First-principles data

Compound  Symmetry  Method  Mean atomic volume [A^3/atom]
W2Re2AlSi7  Imm2  r2SCAN  13.3
Hf₅Ir₂Cu₃AlSn₄  C2, #5  r2SCAN  19.9